DFT results

r²SCAN+D3(BJ)-ATM gives KBSi2O6 [P212121] (at 4.5 GPa) a calculated smallest direct gap of 6.691 eV.
DFT (PBE) gives Ag7Cu5Sn3Sb [Pmm2] (+1.12% shear strain between [001] and [010]) a density of states within about 0.4 eV of the Fermi level of 0.269 states/eV per atom, an energy relative to the unstrained cell of 0.084 meV/atom and a shear stress of 0.148 GPa.
WC gives HfNbCN [R3m] (-0.5% uniaxial strain along [0001]) a density of states within about 0.2 eV of the Fermi level of 0.337 states/eV per atom and a mean Fermi velocity of 6.586 10⁵ m/s.
optB88-vdW predicts that WMo3S8 [P-6m2] (-0.5% biaxial strain in the (0001) plane) has a mean electron mass of 0.59 electron masses.